DFT results

## MgMn2F8 (I422)
r2SCAN meta-GGA results
calculated band gap on the k-point mesh, which may exceed the true gap (0 if below 0.1 eV): 2.74 eV

## FeNiP6 (C2/m, no. 12)
DFT (PBE) results
calculated band gap on the k-point mesh, which may exceed the true gap (0 if below 0.1 eV): 0.00 eV

## ZnCrNiO4 (Imma, no. 74)
PBE+U results
calculated band gap on the k-point mesh, which may exceed the true gap (0 if below 0.1 eV): 0.00 eV

## La3FePbO8 (Cmcm, no. 63)
PBE+U results
calculated band gap on the k-point mesh, which may exceed the true gap (0 if below 0.1 eV): 0.54 eV

## BaGdFe4O7 (P2_1, no. 4)
PBE+U results
calculated band gap on the k-point mesh, which may exceed the true gap (0 if below 0.1 eV): 1.82 eV

## KNi2O3 (C2/m)
r2SCAN meta-GGA results
calculated band gap on the k-point mesh, which may exceed the true gap (0 if below 0.1 eV): 0.00 eV

## Er3Ni2GeP (Pbcm, no. 57)
DFT (PBE) results
remark: 4f levels left out
calculated band gap on the k-point mesh, which may exceed the true gap (0 if below 0.1 eV): 0.00 eV

## Ti9V4Si (P63/mmc)
DFT (PBE) results
calculated band gap on the k-point mesh, which may exceed the true gap (0 if below 0.1 eV): 0.00 eV

## NaV3NbO9 (Pmn2_1, no. 31)
PBE+U results
calculated band gap on the k-point mesh, which may exceed the true gap (0 if below 0.1 eV): 1.32 eV

## Er2Co3Si5 (Ibam, no. 72)
DFT (PBE) results
remark: 4f levels left out
calculated band gap on the k-point mesh, which may exceed the true gap (0 if below 0.1 eV): 0.00 eV

## CoSeO3F (P2_1/c, no. 14)
r2SCAN meta-GGA results
calculated band gap on the k-point mesh, which may exceed the true gap (0 if below 0.1 eV): 0.83 eV

## LiLuCr2O6 (Pmn2_1, no. 31)
PBE+U results
calculated band gap on the k-point mesh, which may exceed the true gap (0 if below 0.1 eV): 0.63 eV

## Hf4MnSb (P4/mcc, no. 124)
DFT (PBE) results
calculated band gap on the k-point mesh, which may exceed the true gap (0 if below 0.1 eV): 0.00 eV

## Ru2Ni3Sn2 (Pnma, no. 62)
DFT (PBE) results
calculated band gap on the k-point mesh, which may exceed the true gap (0 if below 0.1 eV): 0.00 eV

## NdNi9Si2 (I4_1/amd, no. 141)
DFT (PBE) results
remark: 4f levels left out
calculated band gap on the k-point mesh, which may exceed the true gap (0 if below 0.1 eV): 0.00 eV

## ReMn2AlO6 (R3)
r2SCAN meta-GGA results
calculated band gap on the k-point mesh, which may exceed the true gap (0 if below 0.1 eV): 0.00 eV